Calculated properties

Within rev-vdW-DF2, a sheet of Hf2STe3 [C2/m] (3 layers) is found to have a density of states within about 0.2 eV of the Fermi level of 0.190 states/eV per atom.
Within HSE12s, the AgAlY (11-20) surface [P-6m2] (film 9.1 angstroms in thickness) (remark: doubtful: the cells may differ in a second way, such as a distortion that only some of them made, so their differences needn't come from the stated change) is found to have a density of states within about 0.2 eV of the Fermi level of 0.664 states/eV per atom.
Within r2SCAN+D3(BJ)-ATM+SOC, InPd₂Th₂ [P4/mbm] is found to have a density of states within about 0.2 eV of the Fermi level of 0.673 states/eV per atom.
Within PBEsol, the NiRuSc₂ (110) surface [P4/mmm] (film 11.2 angstroms in thickness) is found to have a density of states within about 0.2 eV of the Fermi level of 0.672 states/eV per atom.
A thin film exposing the (100) face of LuSn₂Zn (approximately 8 Å thick, with Y on the outermost Lu sites) was studied in WC, where its density of states within about 0.2 eV of the Fermi level equals 0.598 states/eV per atom.
Within r2SCAN, the HfN₄Ti₂Zr (110) surface [P4mm] (film 11.0 angstroms in thickness) is found to have a density of states within about 0.2 eV of the Fermi level of 0.363 states/eV per atom.
the AuCuSi₂Sr (100) surface [I-4m2] (film 6.4 angstroms in thickness) was studied in HSE06 (remark: doubtful), where its density of states within about 0.2 eV of the Fermi level equals 0.278 states/eV per atom.
Within HSE12s, a thin film exposing the (110) face of AlPt₂Ti (approximately 8 Å thick, with In on the outermost Al sites) is found to have a density of states within about 0.2 eV of the Fermi level of 0.471 states/eV per atom, a spin polarisation near the Fermi level of 1.43 % and a largest spin moment on one atom of 1.045 μB.
A thin film exposing the (010) face of Nb₃Ru (~9 Å slab cut parallel to the {110} planes of the cubic parent structure) was studied in HSE06, where its density of states within about 0.2 eV of the Fermi level equals 0.620 states/eV per atom.
Within HSE06, the (100) surface of ScRh2Si2 [I4/mmm] (7.9 Å film) is found to have a density of states within about 0.2 eV of the Fermi level of 0.317 states/eV per atom.
Within r2SCAN+SOC, the AuSc (110) surface [Pm-3m] (film 14.2 angstroms in thickness) is found to have a density of states within about 0.2 eV of the Fermi level of 0.777 states/eV per atom.
Within r2SCAN, the PdRuZr₂ (110) surface [P4/mmm] (film 6.8 angstroms in thickness) is found to have a density of states within about 0.2 eV of the Fermi level of 0.682 states/eV per atom.